reaction CoO(iPr-amd)* → CoO* + iPr-amd* on Co(0001), iPr-amd: N,N'-diisopropylacetamidinate; RPBE//rev-vdW-DF2; forward barrier Ea,fwd, referenced to the adsorbed reactant 1.11 eV
H atom transfer from adsorbed C2H4 to the Al-terminated θ-CuAl2(001) surface, leaving CH2CH*; r2SCAN+rVV10//rev-vdW-DF2 (remark: the same calculation in rev-vdW-DF2 missed its lab check); forward barrier Ea,fwd, referenced to the adsorbed reactant 1.56 eV; energy of the activated complex relative to the reactant in the gas phase 0.13 eV
formation of CH3N(CH2)NH2* and H* from (CH3)2NNH2* on the Mo/N-terminated β-Mo2N(001) slab; rev-vdW-DF2 (remark: this method missed its lab check); forward barrier Ea,fwd, referenced to the adsorbed reactant 0.63 eV; energy of the activated complex relative to the reactant in the gas phase -1.22 eV
splitting of adsorbed SiBr3I into adsorbed SiBr3 and one iodine adatom on the silicon-terminated (210) face of TiSi (axis lengths b < c < a); optB88-vdW//rev-vdW-DF2 (remark: the same calculation in rev-vdW-DF2 missed its lab check; it probably has a faster way to split; DFT didn't follow the whole path); forward barrier Ea,fwd, referenced to the adsorbed reactant 0.13 eV; energy of the activated complex relative to the reactant in the gas phase -0.94 eV